DFT results

1. Si5GeN8 (Pm), neutral F interstitial, 28-atom cell, from the pure elements: DFT-PBEsol (remark: doubtful: the cell isn't fully relaxed) ΔE_f -0.27 eV
2. 211 MAX phase Zr2AlC, point defect Zr_Al^{0}, 32-atom supercell, referenced to the pure elements: DFT-PBEsol ΔE_f 0.91 eV
3. orthorhombic ScGaN2 (Pmmn), point defect v_Ga^{0}, 32-atom supercell, referenced to the pure elements: DFT-PBEsol (remark: doubtful: it includes the strain energy of another functional's geometry) ΔE_f 5.56 eV
4. tetragonal LaIrSi3 (I4mm), point defect v_Si^{0} (5-fold site), 25-atom supercell, referenced to the pure elements: PET-MAD-S 1.6 (machine-learned potential) ΔE_f 1.82 eV
5. Pt3Ni5Si8 (Cm), neutral Ni vacancy (site 4 of 4), 32-atom cell, from the pure elements: DFT (LDA) (remark: doubtful: it includes the strain energy of another functional's geometry) ΔE_f 1.80 eV
6. WMoSe3Te (P3m1), neutral W vacancy, 24-atom cell, from the pure elements: PET-OMat-S+D3(BJ) (machine-learned potential) ΔE_f 4.31 eV
7. monoclinic Sn2GeSi3N8 (Pm), point defect v_N^{0} (site 8 of 8), 28-atom supercell, referenced to the pure elements: PBE+D3(BJ) (remark: doubtful: it includes the strain energy of another functional's geometry) ΔE_f 4.87 eV
8. wurtzite aluminium nitride, point defect v_Al^{0}, 36-atom simulation cell, N-rich chemical potentials: DFT (LDA) (remark: doubtful: it includes the strain energy of another functional's geometry) ΔE_f 6.31 eV